DFT results

- monoclinic hafnium oxide [P21/c], W–Y complex (W_Hf–Y_Hf), charge 0, spin 1/2, about C1 symmetry, nucleus: W with 7 O at 1.92 to 2.22 Å, part of the defect and with the most spin: DFT-HSE06 (remark: transition-metal guests' couplings missed their lab check; the orbital term is left out, and may be large; the isotropic part lacks core polarization; in a test radical the isotropic part was over 25% off the all-electron value) axial ¹⁸³W hyperfine coupling b (A∥ = a + 2b) 37.3 MHz
- ordered Hf0.5Zr0.5O2 [Pc], Mg–W complex (Mg_Hf–W_Hf), polar orthorhombic phase, Hf and Zr in alternate (001) planes, charge -1, spin 1/2, about C1 symmetry, nucleus: W with 7 O at 1.92 to 2.27 Å, part of the defect and with the most spin: DFT-HSE06 (remark: transition-metal guests' couplings missed their lab check; the orbital term is left out, and may be large; the isotropic part lacks core polarization; in a test radical the isotropic part was over 25% off the all-electron value) axial ¹⁸³W hyperfine coupling b (A∥ = a + 2b) -35.7 MHz